When B bound to the Ti vacancy in orthorhombic TiSi<sub>2</sub> [Fddd, #70] (B coordination: 4 Si + 2 Ti, vacancy E<sub>f</sub> included, B ref.: B<sub>2</sub>H<sub>6</sub> with H<sub>2</sub> evolved, Ti ref.: pure element) is calculated with r²SCAN+rVV10 on rescaled r²SCAN geometries (remark: not checked against measurements), the dissolution energy neglecting zero-point vibrations is 4.58 eV and the solution energy E<sub>sol</sub> with r²SCAN ZPE is 4.25 eV.
When one H2 molecule in glassy SiO_x at x = 1.5 (Si<sub>44</sub>O<sub>66</sub> structural model) (energetically preferred site in one glass model, centered 2.84 Å from the nearest atom of the unperturbed network, closest approach H–O at 2.54 Å) is calculated with r²SCAN on r²SCAN+rVV10 geometries (remark: not checked against measurements; the glass is a bond-switching model), the dissolution energy (referenced to the free gas, negative if favorable) is -0.05 eV.
We ran PBEsol on r²SCAN geometries on an extra Rh atom in amorphous TiB2 (relaxed from the largest voids, mean over sites) (remark: not checked against measurements; a learned potential made the glass; the glass settled further at some sites) and found that its incorporation energy with respect to bulk Rh is -1.24 eV.
When an interstitial H atom in hexagonal ZrB<sub>2</sub> [P6/mmm, #191] (lowest-energy site, H coordinated by 1 B, relative to gas-phase H<sub>2</sub>) is calculated with r²SCAN+rVV10 on rescaled r²SCAN geometries (remark: not checked against measurements), the dissolution energy neglecting zero-point vibrations is 1.40 eV and the solution energy E<sub>sol</sub> with r²SCAN ZPE is 1.54 eV.
When N bound to the Ti vacancy in tetragonal TiAl [P4/mmm, #123] (N with 2 Al and 3 Ti neighbors, including Ti vacancy formation, chemical potentials from gaseous N<sub>2</sub> for N and the pure element for Ti) is calculated with RPBE on rescaled r²SCAN geometries (remark: not checked against measurements; run without spin, though r2SCAN would give the crystal moments; a site further from the vacancy may bind it more), the dissolution energy neglecting zero-point vibrations is 0.11 eV and the solution energy E<sub>sol</sub> with r²SCAN ZPE is 0.13 eV.
We ran PBEsol on r²SCAN geometries on an extra Li atom in amorphous Ga2O3 (charge +1, Fermi level at mid-gap, mean over cells' lowest sites) (remark: not checked against measurements; a learned potential made the glass) and found that its incorporation energy with respect to bulk Li is -3.45 eV and its solution energy relative to a free lithium atom is -5.13 eV.
When an added aluminum atom in sp²-hybridized amorphous BN (charge q = +1, E<sub>F</sub> − E<sub>VBM</sub> = E<sub>g</sub>/2, mean of the per-cell minimum-energy sites) is calculated with PBEsol on r²SCAN geometries (remark: not checked against measurements; the glass is a bond-switching model), the incorporation energy with respect to bulk Al is -3.22 eV and the solution energy relative to a free aluminum atom is -7.03 eV.
We ran PBEsol on rescaled r²SCAN geometries on an interstitial S atom in cubic CoAl [Pm-3m, #221] (lowest-energy site, S coordinated by 4 Co and 2 Al, relative to gas-phase S<sub>2</sub>) (remark: not checked against measurements; run without spin, though r2SCAN would give the crystal moments; the small cell strains the interstitial, raising its energy) and found that its dissolution energy neglecting zero-point vibrations is 4.32 eV and its solution energy E<sub>sol</sub> with r²SCAN ZPE is 4.38 eV.
When Ar bound to the Cu vacancy in tetragonal CuAl<sub>2</sub> [I4/mcm, #140] (Ar next to 11 Al and 3 Cu, one Al atom moved from its own site to a site of Cu, including the vacancy's formation, Ar taken from Ar gas, removed Cu referred to the pure element) is calculated with RPBE on rescaled r²SCAN geometries (remark: not checked against measurements), the dissolution energy neglecting zero-point vibrations is 5.34 eV and the solution energy E<sub>sol</sub> with r²SCAN ZPE is 5.37 eV.
When one Ar atom in Nb<sub>2</sub>O<sub>5</sub> with an amorphous structure (energetically preferred site in one glass model, centered 2.73 Å from the nearest atom of the unperturbed network, closest approach Ar–O at 2.88 Å) is calculated with rev-vdW-DF2 on r²SCAN+rVV10 geometries (remark: not checked against measurements; a learned potential made the glass), the dissolution energy (referenced to the free gas, negative if favorable) is 0.19 eV.
We ran r²SCAN+rVV10 on one Ne atom in densified a-SiO<sub>2</sub> (at one cell's lowest site, centred 3.02 Å from the nearest atom of the undisturbed glass, closest contacts Ne to O 3.03 Å and Ne to O 3.05 Å) (remark: not checked against measurements; the glass is a bond-switching model) and found that its dissolution energy (referenced to the free gas, negative if favorable) is -0.18 eV and its ZPE term in the dissolution energy is 0.01 eV.
We ran r²SCAN on r²SCAN+rVV10 geometries on one H2O molecule in Zr<sub>2</sub>Al<sub>2</sub>O<sub>7</sub> with an amorphous structure (energetically preferred site in one glass model, centered 2.08 Å from the nearest atom of the unperturbed network, closest approach H–O at 1.44 Å) (remark: not checked against measurements; a learned potential made the glass; for the intact gas, which may also react with the glass) and found that its dissolution energy (referenced to the free gas, negative if favorable) is -0.66 eV.
We ran HSE06 on r²SCAN geometries on interstitially incorporated Cs in amorphous Al<sub>2</sub>O<sub>3</sub> (charge q = +1, E<sub>F</sub> − E<sub>VBM</sub> = E<sub>g</sub>/2, mean of the per-cell minimum-energy sites) (remark: not checked against measurements; a learned potential made the glass; the glass settled further in some cells) and found that its solution energy relative to a free cesium atom is -0.89 eV.
When a single Ru interstitial in silicon-rich amorphous SiN:H with 13% H content (charge state q = 0, lowest-energy site per supercell, averaged over supercells) is calculated with HSE06 on r²SCAN geometries (remark: not checked against measurements; the glass is a bond-switching model), the solution energy relative to a free ruthenium atom is -5.13 eV.
We ran rev-vdW-DF2 on r²SCAN+rVV10 geometries on one triplet O2 molecule in hydrogen-containing amorphous carbon (36 at.% H, cell formula C<sub>96</sub>H<sub>54</sub>) (energetically preferred site in one glass model, centered 2.63 Å from the nearest atom of the unperturbed network, closest approach O–H at 2.55 Å) (remark: not checked against measurements; the glass is a bond-switching model; the search can miss sites where the gas takes an electron or reacts; another electronic state may be lower) and found that its dissolution energy (referenced to the free gas, negative if favorable) is -0.33 eV.
When Ru on W's site in W2C [P-31m] (rich limits set by the pure elements or spontaneous vacancies, ignoring other compounds) is calculated with RPBE on r²SCAN geometries (remark: not checked against measurements), the defect formation energy of dissolved Ru, W-rich chemical potentials, bulk Ru reference is 0.54 eV and the defect formation energy of dissolved Ru, C-rich chemical potentials, bulk Ru reference is 0.49 eV.